DFT (PBEsol) gives CdGeZn2O4 in P2/m an electron effective mass m* of 0.48 m_0.
PBEsol+DMFT gives Co1 Hf1 Mn1 Rh1 in F4̄3m (uniaxial [001] strain of +0.5%) a largest persistent d-electron local moment in the paramagnet of 3.851 μ_B and a maximum short-time (τ = 0) d-shell moment of 3.963 μ_B.